| crystal | case | theory | remark | result |
|---|---|---|---|---|
| α-cristobalite SiO2(101) with a single-silanol density of 4.9 nm⁻² | band of the O-C stretch of CH3 bonded to O (one mode per cell) at the reacting site after the step O-H* + SiMe3(OMe) → O-SiMe2(OMe)* + CH4, 1.6 nm² per periodic cell | PBEsol | the product may have lower forms | d_avg of the bonds involved in the stretching mode 1.435 Å |
| a-InGaZnO4 surface at a coverage of 6.9 OH/nm² | band of the Si-O stretch of O bonded to Ga and Si (mixed with the Ga-O stretch of O bonded to Ga and Si; one mode per cell) at the reacting site before the step O-H* + O-SiH3* → (O)2SiH2* + H2 (earlier: SiH3(NiPr2) binds at O-H and loses NiPr2 as HNiPr2), 1.2 nm² per periodic cell | r2SCAN+rVV10 | one small patch, and a learned potential made the glass | d_avg of the bonds involved in the stretching mode 1.620 Å; Cartesian interatomic force constant along the bond 28.8 eV/Å²; contrib. of named motion to band 61 % |
| uncovered (0001) face of ruthenium | band of the symmetric Ta-Cl stretch of Cl bonded to Ru and Ta (mixed with the Ru-Cl stretch of Cl bonded to Ru and Ta; one mode per cell) at the reacting site after the step TaCl5 → TaCl4* + Cl*, 1.0 nm² per periodic cell | rev-vdW-DF2 | the product may have lower forms | d_avg of the bonds involved in the stretching mode 2.443 Å |
| NH2/NH-terminated β-Si3N4(0001) (6.0 NH2 nm⁻², 6.0 NH nm⁻²) | band of the antisymmetric N-H stretch of weakly hydrogen-bonded NH2 bonded to Hf and Si (one mode per cell) at the reacting site after the step N-H* + HfBr4 → N-HfBr3* + HBr, 1.5 nm² per periodic cell | rev-vdW-DF2 | the product may have lower forms | d_avg of the bonds involved in the stretching mode 1.025 Å |
| hydroxylated monoclinic HfO2(001), with 7.6 bridging OH per nm² | band of the Mo-O stretch of O bonded to Hf and Mo (one mode per cell) at the reacting site after the step O-H* + MoO2Cl2 → O-MoO2Cl* + HCl, 1.1 nm² cell | PBEsol | the product may have lower forms | d_avg of the bonds involved in the stretching mode 1.755 Å |
| otherwise H-covered Si(110) | band of the Si-H stretch of SiH2 bonded to Ge and Si (2 modes per cell) at the reacting site after the step Si2H6(g) → Si2H5* + H* (at two bonded surface atoms (bare Si and bare Ge)), 1.3 nm² cell | r2SCAN+rVV10 | the product may have lower forms | d_avg of the bonds involved in the stretching mode 1.491 Å; Cartesian interatomic force constant along the bond 16.1 eV/Å² |